Computed values

When a (10-11)-oriented surface of α-zirconium (14.8 Å film) is calculated with PBE, the E_surf is 1.57 J/m². Experimentally, Zr (α (hcp), P63/mmc) has a mean surface energy of 1.9 J/m².